r²SCAN+rVV10 gives the reaction C5H9O2* → C5H9O* + O* at a full inhibitor layer of pivalic acid (bound by tBuCOOH → C5H9O2* + ½ H2; 3.4 per nm²) on clean Cu(111) (1.48 nm² cell) (remark: this method missed its lab check on layers' densities and losses) an energy barrier of 1.76 eV.
transition-state theory on rev-vdW-DF2//r²SCAN+rVV10 predicts that H2 adsorbed on a full inhibitor layer of butyltrihydroxysilane (bound by Si(nBu)(OH)3 → SiC4H11O3* + H*; 2.8 per nm²) on methylated amorphous SiO<sub>2</sub> with 2.8 Si-CH<sub>3</sub>/nm² and 1.4 OH/nm² (model of SiOCH) (1.45 nm² cell) (remark: r2SCAN+rVV10 missed its lab check on layers' densities and losses; one patch of a glass that a learned potential made; the slab may have a lower form) has an E<sub>a</sub>(molecular desorption, 250 °C) in the Arrhenius rate law of 0.00 eV, a log10 of the molecular desorption rate constant in s⁻¹ at 150 °C of 12.3, a log10 of the molecular desorption rate constant in s⁻¹ at 250 °C of 12.4, a log10 of the molecular desorption rate constant in s⁻¹ at 350 °C of 12.4 and a log10 of the molecular desorption rate constant in s⁻¹ at 450 °C of 12.3.
transition-state theory on optB88-vdW//r²SCAN+rVV10 predicts that the reaction MoCl5 → MoCl4* + Cl* at a full inhibitor layer of C6H6 (bound by C6H6 → C6H5* + ½ H2; 2.7 per nm²) on clean W(110) (1.48 nm² cell, gas at 10 Pa) (remark: not checked against measurements; each molecule is taken to wait as the bound ion; from a constrained structure, not a true saddle; the adsorbed precursor is ionized, so this holds only at about one per cell; the inhibitors move aside, over an unknown barrier; the product can fall back, so it assumes a further step that takes 1 s; the rate leaves out the wait in a deeper state, so may be far too fast; the top may be a constrained point on the way into the layer; the top may be too high; with estimated vibrations) has a log10(net TOF / s⁻¹) at 250 °C, without competing reactions of -4.9 and a log10(net TOF / s⁻¹) at 400 °C, without competing reactions of -2.4.
r²SCAN+rVV10 predicts that HfCl4 adsorbed on a full inhibitor layer of acetone (bound by acetone → C3H5O* + ½ H2; 4.4 per nm²), less one molecule per cell, on bare Ru(0001) (1.57 nm² cell) has a shortest adsorbate–surface Cl–Ru distance (Cl of the adsorbate, Ru of the surface) of 2.57 Å, a d(Hf_mol···O_inh), shortest of 2.01 Å, a z-position of the precursor Hf relative to the top heavy atom of the undisturbed layer of 0.5 Å and a net molecular charge in the adsorbed state (Bader partitioning) of -0.09 e.
transition-state theory on r²SCAN+rVV10 gives tetrakis(dimethylamido)hafnium adsorbed on a full inhibitor layer of FC6H4NH2 (bound by FC6H4NH2 + OH* → C6H5NF* + H2O; 3.3 per nm²), less one molecule per cell, on amorphous HfO2 with 6.7 OH per nm² (1.19 nm² cell, gas at 10 Pa) (remark: not checked against measurements; one patch of a glass that a learned potential made; with estimated vibrations) a log10 of the fractional coverage of physisorbed or chemisorbed intact molecules in equilibrium with the gas at 250 °C, not counting reactions of -4.6.
RPBE//r²SCAN+rVV10 predicts that the reaction MoO2Br* + H2 → MoHO2* + HBr on TiN(111), with a full layer of O in the places of the next N, and H on one O in three, carrying the product of O-H* + MoO2Br2 → O-MoO2Br* + HBr (0.93 nm² cell) (remark: not checked against measurements; a lower path may exist; a structure isn't fully relaxed) has a transition-state energy referenced to the reactants at infinite separation of 1.93 eV.
transition-state theory on r²SCAN+rVV10 gives tris(methylcyclopentadienyl)yttrium adsorbed on amorphous Si<sub>3</sub>N<sub>4</sub> with 4.3×10¹⁴ cm⁻² NH<sub>2</sub> and 4.3×10¹⁴ cm⁻² NH (1.16 nm² cell) (remark: not checked against measurements; one patch of a glass that a learned potential made; the reference surface relaxed to a lower form; the slab has a lower form) an E<sub>a</sub>(molecular desorption, 250 °C) in the Arrhenius rate law of 1.35 eV, a log10 of the pre-exponential factor for molecular desorption in s⁻¹ at 250 °C of 19.4, a log10 of the molecular desorption rate constant in s⁻¹ at 150 °C of 3.3, a log10 of the molecular desorption rate constant in s⁻¹ at 250 °C of 6.4, a log10 of the molecular desorption rate constant in s⁻¹ at 350 °C of 8.5 and a log10 of the molecular desorption rate constant in s⁻¹ at 450 °C of 10.0.
transition-state theory on ωB97M-V//r²SCAN+rVV10 predicts that the reaction [C2H5O]* + MoO2Cl2 → Cl* + [C2H5O]MoO2Cl at a full inhibitor layer of ethanol (bound by EtOH + OH* → C2H5O* + H2O; 3.4 per nm²), less one molecule per cell, on amorphous MoO3 with 4.1 OH per nm² (a model of molybdenum's native oxide) (1.46 nm² cell, gas at 10 Pa) (remark: not checked against measurements; in the adsorbed product the ligand only bridges to the surface; one patch of a glass that a learned potential made; with estimated vibrations) has an activation energy from the local Arrhenius slope for gaseous product desorption at 400 °C of 1.03 eV and a log10 k in s⁻¹ for the product desorption step at 400 °C of 11.6.
transition-state theory on rev-vdW-DF2//r²SCAN+rVV10 predicts that the reaction MoO2Cl2 → MoOCl2* + O* at a full inhibitor layer of octylphosphonic acid (bound by OctPO3H2 → PC8H18O3* + ½ H2; 5.9 per nm²) on clean Mo(110) (1.54 nm² cell, gas at 10 Pa) (remark: not checked against measurements; a structure isn't fully relaxed; from a constrained structure, not a true saddle; the final products' energy is unknown; the inhibitors move aside, over an unknown barrier; with estimated vibrations) has a log10(net TOF / s⁻¹) at 250 °C, without competing reactions of -38.7, a log10(net TOF / s⁻¹) at 400 °C, without competing reactions of -30.4 and a log10(net TOF / s⁻¹) at 550 °C, without competing reactions of -25.0.
r²SCAN+rVV10 predicts that the reaction SiCl4 → SiCl3* + Cl* (opening one of the surface's Si-Ge bonds) on Cl/Si<sub>0.5</sub>Ge<sub>0.5</sub>(100)-(2×1) (two Cl per dimer, one on each atom) (1.22 nm² cell) (remark: this method missed its lab check on barriers; one random arrangement of the alloy) has an activation energy from the adsorbed state of 3.14 eV and a transition-state energy referenced to the reactants at infinite separation of 2.86 eV.